Calculations on Bi2LaLi3 (space group P-3m1) with DFT-HSE06 yield a calculated smallest direct gap of 1.061 eV. Calculations on AuCs5O2Te (space group P4/mmm) with DFT (LDA) (remark: doubtful) yield a static permittivity of 11. With DFT-HSE06, we obtain for LiICl2 (space group P6_3/mmc) a mean electron mass of 0.53 electron masses. With optB88-vdW, we obtain for SnCu2MgTe4 (space group I-42m) (remark: doubtful: the gap is so narrow that the bands may be crossed or inverted) a calculated smallest direct gap of 0.074 eV. Calculations on PtPdMg2Sr2Si4 (space group C222) with rVV10 yield a volume of 20 Å³ per atom. With GFN1-xTB (tight binding), we obtain for AlB6N4P3 (space group R3m) (+1.5% (0001) biaxial strain) a volume of 10 Å³ per atom. With DFT-HSE06, we obtain for BaSm2O3 (space group P-3m1) (on the lattice of BaLa2O3) (remark: doubtful: the cell isn't fully relaxed) a density of states within about 0.2 eV of the Fermi level of 0.803 states/eV per atom, a spin polarisation near the Fermi level of 82.63 % and a largest spin moment on one atom of 5.370 μB. With PET-OMat-S (machine-learned potential), we obtain for ordered In2.5Ga0.5NBi2 (space group C2) a shear modulus (Hill average) of 12.18 GPa, a Young's modulus (Hill average) of 33.64 GPa, a Poisson's ratio (Hill average) of 0.381, a longitudinal speed of sound in a polycrystal of 2.929 km/s, a transverse speed of sound in a polycrystal of 1.282 km/s and an elastic Debye temperature of 141.7 K.